DFT results

Formula; Space group; System; Method; Remark; Binding energy Eb ((In_Hf-Si_Hf)⁺² formed from In_Hf⁺¹ + Si_Hf⁺¹, > 0 is attractive) [eV]
monoclinic hafnium(IV) oxide; P2₁/c, No. 14; defect pair of a substitutional Si impurity at the Hf site and a substitutional In impurity at the Hf site (Si_Hf–In_Hf); hybrid DFT (HSE06); "the host may rearrange around In_Hf–Si_Hf(+2); the host may rearrange around In_Hf(+1)"; 0.49